## β-phase Si$_3$N$_4$(0001) with surface group densities of 6.0 nm⁻² (NH$_2$) and 6.0 nm⁻² (NH), reaction N-AlMeCl* + NH3 → N-AlCl(NH2)* + CH4 (co-reactant's ligand exchange; following N-H* + AlMe2Cl → N-AlMeCl* + CH4; the grafted Al is bonded to one N and two NH2 of the surface), in-plane supercell area 1.50 nm²
rev-vdW-DF2//r2SCAN+rVV10 results
remark: not checked against measurements
E$_{ads}$ before reaction (negative = bound): -0.37 eV
reaction energy with both reactants and products at infinite separation: -0.98 eV
E(adsorbed products) − E(separated reactants), before desorption: -1.13 eV
energy required to desorb the gaseous product: 0.15 eV

## methyl-functionalized amorphous SiO$_2$ (model of SiOCH) with 2.8 Si-CH$_3$/nm² and 1.4 OH/nm², RuO4 adsorbed on a full inhibitor layer of butyltrihydroxysilane (bound by Si(nBu)(OH)3 → SiC4H11O3* + H*; 2.8 per nm²), less one molecule per cell,, in-plane cell area 1.45 nm²
optB88-vdW//r2SCAN+rVV10 results
remark: not checked against measurements; one patch of a glass that a learned potential made; the slab may have a lower form
molecular E$_{ads}$, negative for exothermic adsorption: -0.84 eV

## RuCp2 adsorbed on chlorinated monoclinic HfO2(-111), with 2.3 terminal Cl and 6.9 bridging Cl per nm², 0.76 intact molecules per nm²
ωB97M-V//r2SCAN+rVV10 results
remark: not checked against measurements
adsorption energy E$_{ads}$ (negative = exothermic): -0.57 eV

## corundum (Al$_2$O$_3$), V$_{O}$, charge +2, atom: O with 4 Al at 1.87 to 1.97 Å, 2.4 Å from the defect
r2SCAN ΔSCF results
remark: such values missed their lab check
ΔE$_B$(O 1s) relative to the perfect crystal: 1.03 eV
O 1s BE shift due to initial-state effects, relative to the perfect lattice: 1.21 eV
core-hole screening component of the oxygen 1s XPS chemical shift vs. the defect-free crystal: -0.18 eV

## Re$_2$Al (space group I4/mmm), disorder due to antisite defects, long-range order parameter S = 0.74, with 1 fully ordered and 0 fully disordered
GGA-PBEsol results
remark: a cell changed shape, which a film might not allow
RMS atomic displacement from lattice sites: 0.08 Å
largest principal strain against the perfect crystal at equal volume (in any cell, uncertain by up to 2 points): 3.4 %

## the gas-phase dissociative ionization e⁻ + CBr2I2 → CBrI2⁺ + Br + 2 e⁻
ωB97M-V//ωB97X-D3(BJ) results
thermochemical threshold E$_{th}$(0 K): 9.77 eV

## Ge-O bond breaking by HF(aq) in GeO$_2$ modeled as a GeF$_3$-OGe(OH)$_3$ cluster, plus 3 explicit H2O, etchant conc. 1 M, proceeding associatively
r2SCAN-D4/SMD//B3LYP-D4 results
remark: this method missed its lab check; the change with temperature is unreliable
log10 of the per-bond transition state theory rate in s⁻¹ at 80 °C in 1 M etchant: 8.3

## Cr/1T-ZrS$_2$ monolayer with one upper-face S monovacancy (one Cr atom, no substrate)
RPBE on r2SCAN+rVV10 geometries results
remark: not checked against measurements
activation energy for passing through the sheet from above, starting from the landing site: 2.52 eV
penetration barrier from below, relative to the landing site: 2.37 eV

## YAl$_3$N$_4$ (space group Cm), Ru$_{i}$, ordered alloy
r²SCAN results
remark: the guest may have taken a host atom's site; this charge state isn't settled
d$_{NN}$(Ru–N) at q = +2: 1.95 Å

## InGaZnO$_4$ with an amorphous structure, In atom (bonded to 6 O; 3.52 Å from the defect) at interstitial H (charge -1; as H on metal; nearest metals Ga at 1.7 Å, Zn at 1.7 Å, Zn at 2.8 Å, Ga at 3.1 Å and Zn at 3.2 Å)
HSE06 on r2SCAN geometries results
remark: such values missed their lab check, which had only other elements; a learned potential made the glass; usually not the lowest form at this charge
C_Q(¹¹⁵In): -223 MHz

## the reaction CHNCH* → HCN* + CH* on Si-terminated CoSi2(111)
rev-vdW-DF2 results
remark: not checked against measurements
energy of reaction with all species adsorbed separately: 0.36 eV

## Cu (space group Fm-3m), Se_Cu at the ESF on the (111) plane
RPBE on r2SCAN geometries results
remark: not checked against measurements
E$_{seg}$ at the site nearest the fault plane, negative for binding: -0.123 eV